Calculated properties

Crystal; System; Theory; Remark; Electron affinity [eV]
Mo2SSe3; sheet, +3% uniaxial strain along a shortest lattice vector; PBEsol; doubtful; 3.90